Simulation summary

Compound & Functional & Remark & Energy at the lower step edge relative to the terrace [eV] \\
\hline
single Mo adatom at a close-packed step on vicinal Cu(100) & PBEsol & the adatom is metastable, as it's lower once it enters or rearranges the surface & -0.726 \\
single Rh adatom at an Sn-substituted A-type step of Rh(111), with every second edge atom replaced by Sn & RPBE & the added element's arrangement is assumed & -1.026 \\